DFT results

We ran HSE06 ΔSCF on r²SCAN+rVV10 geometries on a C atom (in C8H11O2Si; bonded to H and 2 C; one of 5 alike) of the adsorbed product of the step O-H* + SiPh(OMe)3 → O-SiPh(OMe)2* + MeOH on low-cristobalite SiO2 (101) facet terminated by single silanols at 4.9/nm² (0.61 nm⁻² coverage) (remark: its lab check passed, but had no case like this; the product may have lower forms) and found that its C 1s BE (vs. E_vac of the adsorbate-free surface, one-point calibration to experiment) is 290.45 eV.